DFT results

Compound  Functional  Remark  Activation energy for migration of the Hf interstitial or interstitialcy along [001] [eV]  Activation energy for migration of the Hf interstitial or interstitialcy along [1-30] [eV]
Hf diffusion along the Σ5 (310)[001] symmetric tilt grain boundary in fcc Cu  GGA-PBEsol  the same calculation in r2SCAN missed its lab check; may depend on the cell's width  1.74  1.98